According to r²SCAN+rVV10//rev-vdW-DF2, the surface reaction CH3CH* → CH3C* + H* on the Al-terminated γ-TiAl(110) surface (remark: the same calculation in rev-vdW-DF2 missed its lab check; the slab's lower magnetic state isn't used) has an activation energy from the adsorbed reactant of 0.43 eV.
At the r²SCAN+rVV10 level, AlN(10-10), with one OH on each top Al and one H on each top N, after replacing 1.1 OH per nm² by Cl (0.93 nm² cell) (remark: the starting surface has a lower form) shows a valence band maximum of the slab's upper half relative to vacuum of -7.26 eV and a LUMO energy of the top half of the slab with respect to the vacuum level of -2.15 eV.
According to HSE06, Au on Si's site in alpha-quartz SiO2 (P3221) (charge -2, spin 1/2, about C1 symmetry, nucleus: Au with 4 O at 1.97 to 2.38 Å, part of the defect and with the most spin) has a spin density integrated over the atom's Voronoi cell of 0.609 electrons, a spin-up minus spin-down s occupation in the atom's PAW sphere of 0.084 electrons, a Np↑ − Np↓ in the atom's PAW sphere of 0.018 electrons and a d-orbital spin population in the atom's PAW sphere of 0.446 electrons.
At the r²SCAN+rVV10 level, a parallel-aligned BN homobilayer undergoing in-plane interlayer translation from Ab Bc to Ab Ca registry (at -2% biaxial strain, sites lettered from the bottom, anions in capitals) (remark: this method missed its lab check) shows a domain wall width w_shear (FK model) of 7.03 nm.
At the r²SCAN level, monoclinic hafnium(IV) oxide (P2_1/c, monoclinic) (baddeleyite structure, axes a < b < c, β = 100°, in shear on (110) along [00-1], other stresses relaxed) shows a change in volume when sheared to 1.4% strain of 0.1 %, a change in volume when sheared to 3.5% strain of 0.3 %, a change in volume when sheared to 7% strain of 0.6 %, a change in volume when sheared to 8.8% strain of 0.8 %, a change in volume when sheared to 10.5% strain of 1.2 % and a change in volume when sheared to 11.3% strain of 1.4 %.
According to r²SCAN+rVV10, the reaction Si-O + H2O → Si-OH + H-O of one molecule with one Si-O bond in amorphous La2Si2O7 (lowest found in a search over such bonds) (remark: this method missed its lab check on reaction energies; a learned potential made the glass; the search is unsure in glasses with a metal) has an energy change on reaction, starting from the free gas and the gas-free glass (negative when favoured) of -1.39 eV.
At the r²SCAN with HSE06 band edges level, Sb on S's site in zinc-blende CdS (F-43m) (in the growth that favours it most, with chemical potentials relative to the elements of -0.21 eV for Sb and -1.61 eV for S) (remark: not checked against measurements) shows an E_f(q = +2, EF = E_VBM) of 0.45 eV, an E_f(q = +1, EF = E_VBM) of 0.74 eV and an E_f(q = -1, EF = E_VBM) of 2.85 eV.
At the harmonic transition-state theory on rev-vdW-DF2 level, the reaction BH2OC(CH3)(CHC(CH3)(O))* → acac* + BH2* on Ni(111) (acac: acetylacetonate) (remark: this method missed its lab check on barriers) shows a log10 of the forward rate constant in s⁻¹ at 200 °C of 4.7, a log10 of the forward rate constant in s⁻¹ at 300 °C of 6.2, a log10 of the forward rate constant in s⁻¹ at 400 °C of 7.3, a log10 of the reverse reaction rate per site in s⁻¹ at unit coverages and 300 °C of 8.5 and a reactive sticking coefficient at 300 °C (log10) of -0.1.
At the PBE0-D3(BJ) on r²SCAN+rVV10 geometries level, the reaction Si-C + CH3OH → Si-OCH3 + H-C of one molecule with one Si-C bond in non-crystalline SiCN hydrogenated to 39 at.% H (cell formula Si36N22C28H54) (at one 1.89 Å bond picked for a low product, with the attacked Si bonded to 1 H, 1 N and 2 C, and the leaving C to 1 H and 3 Si at angles of 90°, 110° and 146° to the bond) (remark: not checked against measurements; the glass is a bond-switching model) shows an initial-state energy (molecule next to the bond) referenced to the free gas and the bare glass of -0.57 eV.
According to LAK + Landauer transport, O at the Σ13 (510)[001] symmetric tilt grain boundary in bcc Mo (interstitial, 1.32 solute atoms per nm²) (remark: the same calculation in r2SCAN missed its lab check on pure metals' clean boundaries; may not be converged) has a solute-induced increase in specific grain boundary resistance of 0.111 fΩ m², an area-normalized resistance of 0.736 fΩ m², an electron reflection coefficient R (mean) of 46.7 % and a G/A (Landauer) of 0.6348 ×10¹⁵ S/m².
At the r²SCAN+rVV10//rev-vdW-DF2 level, the transfer of one hydrogen atom from adsorbed Mo(NH) to the Mo/N-terminated β-Mo2N(001) surface to leave adsorbed MoN (remark: the same calculation in rev-vdW-DF2 missed its lab check; the program warned about an electronic state) shows an activation energy from the adsorbed reactant of 1.00 eV.
At the r²SCAN + harmonic transition-state theory level, an N dangling bond (backed by two Si) near the interface of Si3N4 on Si(001) (1.6 Å into the amorphous Si3N4 from interface 2, total charge 0, reaction: N• + H2 → N-H + H) (remark: one path at one site in one model; the bonds that change differ from those named; the released atom ends up bonded, not free; a carrier stays in the bands, so the reacting atoms have another charge; only H's modes are counted; no tunnelling; not checked against measurements) shows a H/D KIE for the forward step at 125 °C of 2.1, a H/D KIE for the forward step at 400 °C of 2.0, a kH/kD for the reverse reaction at 125 °C of 4.1 and a kH/kD for the reverse reaction at 400 °C of 2.4.
According to scalar-relativistic ωB97M-V, an isolated pair of neutral Ne and Ga atoms (lowest electronic state found, relative to the separate atoms) (remark: not checked against measurements) has an interaction energy ΔE_int at 1 Å of 49.07 eV, an interaction energy ΔE_int at 1.1 Å of 29.94 eV, an interaction energy ΔE_int at 1.2 Å of 18.62 eV, an interaction energy ΔE_int at 1.3 Å of 11.85 eV, an interaction energy ΔE_int at 1.4 Å of 7.727 eV and an interaction energy ΔE_int at 1.5 Å of 5.163 eV.
According to scalar-relativistic ωB97M-V, an isolated pair of neutral S and Cr atoms (lowest electronic state found, spin-unrestricted) (remark: unlike r2SCAN's) has a twice the total spin projection (2S_z) at 0.4 Å of 0.00, a twice the total spin projection (2S_z) at 0.8 Å of 2, a twice the total spin projection (2S_z) at 0.9 Å of 2, a twice the total spin projection (2S_z) at 1 Å of 4, a twice the total spin projection (2S_z) at 1.2 Å of 2 and a twice the total spin projection (2S_z) at 1.4 Å of 2.
According to rev-vdW-DF2, AlFI2 adsorbed on Al/Co-terminated CoAl(110) (remark: an adsorbate has partly split; some starts fell apart, so it may be short-lived) has a nearest-neighbour Al_ads–Co_surf distance of 2.34 Å, a shortest bond from adsorbate Al to surface Al of 2.80 Å, a nearest-neighbour I_ads–Co_surf distance of 2.56 Å, a nearest-neighbour I_ads–Al_surf distance of 3.07 Å, an Al–F bond distance in the adsorbate of 1.66 Å and a longest aluminum-iodine bond length in the adsorbate of 3.13 Å.
At the harmonic transition-state theory on RPBE//rev-vdW-DF2 level, cyclo[CH(SiI)CHCHCHCH]* → cyclo[CH(Si)CHCHCHCH]* + I* on the Si-terminated (110) surface of Mo3Si shows a log10 of the forward rate constant in s⁻¹ at 200 °C of 13.0, a log10 of the forward rate constant in s⁻¹ at 300 °C of 13.1, a log10 of the forward rate constant in s⁻¹ at 400 °C of 13.1 and a log10 of the reverse reaction rate per site in s⁻¹ at unit coverages and 300 °C of 8.2.
At the HSE06 on r²SCAN+rVV10 geometries level, wurtzite Al0.67Sc0.33N with Ca on 2.08% of the cation sites and Hf on 2.08% of the cation sites (stress-free, one quasi-random Al30Sc16HfCaN48 cell, lowest unconstrained path found for polarization reversal in 48 formula units) (remark: not checked against measurements; its saddle is one of uniform reversal) shows a polarisation switching barrier of 68.0 meV per formula unit.
According to LDA, Gd/Ta co-substituted anatase TiO2 with 1 Gd and 1 Ta on the Ti sublattice per 8 f.u. (lowest arrangement found, stress-free, space group P1, the ideal anatase cell's axes a ≤ b, single domain at 0 K and fixed strain) (remark: the same calculation in r2SCAN+rVV10 missed its lab check; the cell is polar, so this may be a frozen ferroelectric's response) has a minimum eigenvalue of the total (electronic + ionic) dielectric tensor of 22.1, a middle eigenvalue of ε_static of 45.5 and a static dielectric constant κ along the highest-permittivity principal axis of 91.3.
According to r²SCAN, a Rh(Si) center in 4H-carborundum (on the hexagonal site of Si, net spin 1 μB at charge 0 and 2 μB at charge -1) (remark: such values missed their lab check) has an emission FWHM at 0 K for electron capture in charge state 0 of 0.35 eV and a photoluminescence linewidth at 0 K for recombination of a valence-band hole with the defect in charge state -1 of 0.35 eV.
At the r²SCAN-D4//ωB97X-D3(BJ) level, gaseous GeFI3 (name: fluorotriiodogermane) (remark: not checked against measurements) shows an adiabatic ionisation energy of 9.33 eV and an EA_adiab of 2.71 eV.
At the r²SCAN level, ZnO (P63mc) (wurtzite structure, in shear on (0001) along [1-100], other stresses relaxed) shows a change in volume when sheared to 1.4% strain of 0.0 %, a change in volume when sheared to 3.5% strain of -0.1 %, a change in volume when sheared to 7% strain of -0.2 %, a change in volume when sheared to 10.5% strain of -0.5 %, a change in volume when sheared to 14% strain of -0.9 % and a change in volume when sheared to 17.5% strain of -1.5 %.
According to optB88-vdW//r²SCAN+rVV10, the reaction O-H* + Hf(MeCp)2Me2 → O-Hf(MeCp)Me2* + MeCpH (Hf(MeCp)2Me2 = dimethylbis(methylcyclopentadienyl)hafnium) on β-Si3N4(0001) with 6.0 OH/nm² and 6.0 NH/nm² (1.50 nm² cell) (remark: not checked against measurements; the slab has a lower form) has a reaction energy from the separated reactants to the adsorbed products of -1.22 eV, a ΔE, separated reactants → separated products of -0.59 eV and a gaseous product desorption energy of 0.62 eV.
According to RPBE//rev-vdW-DF2, AlH3 adsorbed on Al-terminated θ-CuAl2(001) (remark: the same calculation in rev-vdW-DF2 missed its lab check on binding energies) has a harmonic-oscillator adsorption free energy at 10 Pa, 200 °C of -0.31 eV, a harmonic-oscillator adsorption free energy at 10 Pa, 300 °C of -0.05 eV and a harmonic-oscillator adsorption free energy at 10 Pa, 400 °C of 0.21 eV.
At the ωB97M-V//ωB97X-D3(BJ) level, the gas-phase dissociative ionization e⁻ + Cu(acac)(C2H4) → Cu(C2H4)⁺ + acac + 2 e⁻ (acac: acetylacetonato) (remark: not checked against measurements) shows a thermochemical reaction threshold ΔE(0 K) of 10.49 eV.
At the ωB97M-V//ωB97X-D3(BJ) level, the gas-phase dissociation GeH3(NMe2) → GeH2(NMe2) + H (remark: not checked against measurements) shows a BDE(0 K) of 3.33 eV.
At the CCSD(T)//PBE0-D3(BJ) level, the gas-phase reaction GaMe2(iBu) → GaMe2 + iBu (remark: not checked against measurements) shows a BDE at 298 K of 308.5 kJ/mol.
At the r²SCAN on r²SCAN+rVV10 geometries level, a t-HfO2 (101) slab in vacuum (P42/nmc, 6 cation layers) (indexed on a 3.6 × 3.6 × 5.2 Å cell, bare, doped with 2 Nd for Hf and 1 O vacancy per 45 Å² cell, dopants in the outermost cation layer) (remark: not checked against measurements; the doped film is only metastable) shows a solution energy (taking up hexagonal Nd2O3 and giving off monoclinic HfO2) of -1.092 eV per Nd and a change in vacuum-level offset upon doping (face nearer the dopants minus far face) of -0.31 eV.
According to r²SCAN-D4//ωB97X-D3(BJ), the reactant complex of the gas-phase ligand exchange WOCl4 + BH3 → WH(O)Cl3 + BH2Cl (singlet) (remark: not checked against measurements) has a ΔH(298 K) relative to separated reactants of -66.5 kJ/mol.
At the rev-vdW-DF2 level, the reaction NH3* + Br* → NH2* + HBr* on Si-terminated C54-TiSi2(111) (remark: not checked against measurements) shows a reaction energy E_rxn, non-interacting separate adsorbates of 0.84 eV.
According to r²SCAN, a Si dangling bond (backed by three Si, a model of the Pb1 centre) with added CH3 near the interface of interface between SiO2 and Si(001) (0.7 Å into the Si from interface 2) (remark: one site in one model; this method missed its lab check) has a carbon-hydrogen bond length, charge state 0 of 1.088 Å, a harmonic C–H stretching wavenumber in charge state 0 of 3104 1/cm, an anharmonic ν(C-H), q = 0 of 2985 1/cm, a harmonic C-D stretch wavenumber at charge state 0 of 2279 1/cm and an anharmonic ν(C-D), q = 0 of 2215 1/cm.
According to r²SCAN+rVV10, the reaction GeCl4 → GeCl3* + Cl* (opening one of the surface's Si-Si bonds) on Si(100) (2×1) reconstructed surface with every dimer atom capped by one Cl (1.18 nm² cell) has a product-state length of the newly formed Ge–Si bond of 2.49 Å and a product-state length of the newly formed Cl–Si bond of 2.09 Å.
At the r²SCAN-D4//ωB97X-D3(BJ) level, the formation of the IrCl2(OH)⁺/Cl⁻ ion pair in electron collisions with free IrCl3(OH) molecules (remark: not checked against measurements) shows a thermochemical reaction threshold ΔE(0 K) of 8.04 eV.